compound	symmetry	case	functional	remark	result
bare surface of amorphous InGaZnO4	-	reaction H2O → OH* + H* (dissociative adsorption), 1.16 nm² supercell	r2SCAN+rVV10	this method missed its lab check on barriers; one patch of a glass that a learned potential made	activation energy Ea measured from the adsorbed state 0.07 eV; transition state energy ETS referenced to the non-interacting reactants -1.39 eV; barrier ΔE‡ to the back reaction 0.11 eV
hexagonal LuPtP	P-6m2	r2SCAN-relaxed structure	r2SCAN with spin–orbit coupling	the lattice has imaginary phonons at 295 K in one or more functionals	areal ballistic conductance for transport normal to the (0001) plane 0.451 ×10¹⁵ S/m²; areal ballistic conductance for transport normal to the (10-10) plane 0.427 ×10¹⁵ S/m²; areal ballistic conductance for transport normal to the (11-20) plane 0.427 ×10¹⁵ S/m²; areal ballistic conductance for transport normal to the (10-11) plane 0.490 ×10¹⁵ S/m²
gaseous YH2(OH)	-	name: dihydrido(hydroxo)yttrium	binary-encounter-Bethe (BEB) theory on Hartree-Fock orbitals with an ωB97M-V threshold	not checked against measurements; Hartree-Fock's electronic state may differ from DFT's	total electron ionization (EI) cross-section maximum 7.49 Å²; peak position of the electron-impact ionization cross section 67 eV
aqueous conversion of [TaF4(OH)(H2O)] (octahedral, singlet) to [TaF4(OH)(H2O)2] (capped trigonal prismatic, singlet)	-	liquid water as the balancing species	r2SCAN-D4/SMD//B3LYP-D4 with no outer waters	not checked against measurements	standard Gibbs free energy change at 25 °C 18.9 kJ/mol